W2Mo2CrC5 (space group Cm, No. 8) by DFT (PBEsol) -> energy of formation -0.2 eV/atom
NiPbH6 (space group R-3m, No. 166) by SCAN (remark: doubtful: it includes the strain energy of another functional's geometry) -> energy of formation 0.2 eV/atom
Nb3CoNi2Si3 (space group P3m1, No. 156) by DFT (PBEsol) -> energy of formation -0.2 eV/atom
Os2Co3Ge (space group P-3m1, No. 164) by DFT (PBEsol) -> energy of formation 0.2 eV/atom
CsUAuS3 (space group Cmcm, No. 63) by r2SCAN meta-GGA (remark: doubtful: the cell isn't fully relaxed) -> energy of formation -1.4 eV/atom
Sc2InTe (space group P63/mmc) by r2SCAN+rVV10 -> energy of formation -0.8 eV/atom
Ag2GeS3 (space group Cmc2_1, No. 36) by MS-B86bl (remark: doubtful: it includes the strain energy of another functional's geometry) -> energy of formation -0.1 eV/atom; vs experimental value: formation enthalpy = -198 kJ/mol (298 K, EMF)
Co2WSi3 (space group P-4m2) by r2SCAN meta-GGA -> energy of formation -0.3 eV/atom
CuS2C2O6F6 (space group P-1, No. 2) by r2SCAN meta-GGA (remark: doubtful: it includes the strain energy of another functional's geometry) -> energy of formation -1.4 eV/atom
Hf4NiGaN2 (space group P-6m2, No. 187) by DFT (PBEsol) -> energy of formation -1.1 eV/atom
Cs2NaZnF6 (space group Fm-3m, No. 225) by r2SCAN meta-GGA -> energy of formation -2.6 eV/atom
Nb4Ni3Rh5 (space group Pm) by r2SCAN meta-GGA -> energy of formation -0.3 eV/atom
HfZr3Se6Te2 (space group P3m1) by TPSS (remark: doubtful: it includes the strain energy of another functional's geometry) -> energy of formation -1.3 eV/atom
BaMg2Cd3 (space group P4/mmm, No. 123) by AM05 (remark: doubtful: it includes the strain energy of another functional's geometry) -> energy of formation -0.2 eV/atom
BaScO6I (space group P312, No. 149) by HSE06 hybrid DFT (remark: doubtful: it includes the strain energy of another functional's geometry) -> energy of formation -2.0 eV/atom
Ba2ZnTeO6 (space group R-3m) by HSE06 hybrid DFT -> energy of formation -2.1 eV/atom